crystal  space group  system  method  remark  result
4H-SiC  P63mc  Be on Si's site next to Ga on Si's site, 4H polytype, charge 0, spin 1/2, on the hexagonal site of Si and the hexagonal site of Si, about C1 symmetry, nucleus: C with 4 Si at 1.87 to 1.91 Å, 3.06 Å from the atom with the most spin  r2SCAN on HSE06 geometries  not fully relaxed; probably depends on the cell's size; in a test radical the isotropic part was over 25% off the all-electron value  carbon-13 contact hyperfine coupling 9.79 MHz; dipolar ¹³C hyperfine coupling constant T (A∥ = a_iso + 2T) 5.62 MHz
diamond (carbon)  -  Ge_C-Mg_C associate, charge +1, spin 1/2, about Cs symmetry, nucleus: C with 3 C at 1.51 to 1.53 Å and 1 Ge at 1.85 Å, 4.26 Å from the atom with the most spin  HSE06  -  carbon-13 contact hyperfine coupling 21.4 MHz; dipolar ¹³C hyperfine coupling constant T (A∥ = a_iso + 2T) 11.0 MHz; local spin population from Voronoi analysis 0.086 electrons; spin-up minus spin-down s occupation in the atom's PAW sphere 0.005 electrons; N_p↑ − N_p↓ in the atom's PAW sphere 0.059 electrons